First-principles data

rev-vdW-DF2 gives the (010) Ti4W surface (P2_1/m, #11) (4.6 Å thick film) a WF of 4.4 eV.
PBEsol+D3(BJ)-ATM+SOC gives a (11-20) thin film of InAl2NAs2 (slab thickness of about 8 Å, indexed in the ordered cell, As atoms nearest the surface replaced with P) an EA of 4.5 eV.
DFT-LDA gives Sc_Cu in CaCu2O3 (Pmmn, #59) (25% Sc-doped) (remark: doubtful) a density of states N(E) averaged over approximately E_F ± 0.4 eV of 0.228 states/eV per atom.
HSE06+D3 predicts that an ultrathin sheet of ZrSn3Se8 (P2/m, #10) (2-layer slab) has a calculated smallest valence-to-conduction band gap at the same k-point of 1.342 eV.